Computed values

| Formula | System | Functional | Remark | Solute contribution to the specific grain boundary resistance [fΩ m²] | AR [fΩ m²] | 1 − T̄ (T̄ = mean electron transmission probability) [%] | Areal Landauer conductance [×10¹⁵ S/m²] |
|---|---|---|---|---|---|---|---|
| Si at the symmetric (11-21)[1-100] tilt GB in Ru (hcp) | substitutional at Ru site, 1.19 solute atoms/nm² | LAK + Landauer transport | the same calculation in r2SCAN missed its lab check on pure metals' clean boundaries; may not be converged | 0.088 | 0.486 | 43.3 | 0.8900 |
| Zn at the Σ5 (210)[001] symmetric tilt grain boundary in fcc Rh | substitutional at Rh site, 6.19 solute atoms/nm² | r2SCAN + Landauer transport | this method missed its lab check on pure metals' clean boundaries; may not be converged | 0.401 | 0.710 | 62.6 | 0.8817 |
| F at the Σ5 (310)[001] symmetric tilt grain boundary in fcc Ir | substitutional at Ir site, 4.28 solute atoms/nm² | r2SCAN + Landauer transport | this method missed its lab check on pure metals' clean boundaries; the solute changed the boundary's structure; the functionals differ widely on the added resistance; may not be converged | 0.084 | 0.873 | 64.1 | 0.7341 |
| Zn segregated to the Σ11 (113)[1-10] symmetric tilt GB in face-centred cubic Cu | substitutional at Cu site, 4.72 solute atoms/nm² | PBEsol + Landauer transport | the same calculation in r2SCAN missed its lab check on pure metals' clean boundaries; may not be converged | 0.0298 | 0.0949 | 9.74 | 1.026 |
| Mg_Sc substitution at the Σ5 (210)[001] STGB in Cu3Au-type Al3Sc | solute concentration per unit boundary area: 2.68 nm⁻² | LAK + Landauer transport | the same calculation in r2SCAN missed its lab check on pure metals' clean boundaries; may not be converged | 0.69 | 2.25 | 56.4 | 0.2503 |
| Cu at the Σ3 (112)[1-10] symmetric tilt grain boundary (coherent twin) in bcc Mo | substituting for Mo, 8.22 solute atoms per nm² | r2SCAN + Landauer transport | this method missed its lab check on pure metals' clean boundaries; may not be converged | 0.203 | 0.863 | 50.9 | 0.5893 |
| Ni substituting for Co at the Σ11 (113)[1-10] symmetric tilt grain boundary in fluorite CoSi2 | 2.13 solute atoms per nm² | LAK + Landauer transport | the same calculation in r2SCAN missed its lab check on pure metals' clean boundaries; the solute hardly binds there; the solute's site lies off the boundary plane; may not be converged | 0.24 | 2.30 | 64.7 | 0.2811 |
| fluorine incorporated interstitially at a Σ = 5 symmetric tilt boundary ((210) boundary plane, [001] rotation axis) in NiAl with the CsCl structure | solute concentration per unit boundary area: 2.73 nm⁻² | LAK + Landauer transport | the same calculation in r2SCAN missed its lab check on pure metals' clean boundaries; the solute changed the boundary's structure; may not be converged | 0.422 | 1.27 | 56.3 | 0.4423 |
| (101)-twinned MnP-type NiSi with Si replaced by B at the twin boundary | solute concentration per unit boundary area: 1.98 nm⁻² | PBEsol + Landauer transport | the same calculation in r2SCAN missed its lab check on pure metals' clean boundaries; a lower structure may exist; may not be converged | 0.28 | 1.88 | 54.4 | 0.2885 |
| substitutional Sn (on Ti) at the (011) twin interface in Strukturbericht C54 TiSi2 | solute loading 0.88 atoms nm⁻², a the shortest axis, c the longest | r2SCAN + Landauer transport | this method missed its lab check on pure metals' clean boundaries; may not be converged | 0.389 | 1.22 | 42.7 | 0.3508 |
| carbon incorporated interstitially at a Σ = 5 symmetric tilt boundary ((210) boundary plane, [001] rotation axis) in RuAl with the CsCl structure | solute concentration per unit boundary area: 2.51 nm⁻² | LAK + Landauer transport | the same calculation in r2SCAN missed its lab check on pure metals' clean boundaries; may not be converged | 0.2 | 2.15 | 74.1 | 0.3447 |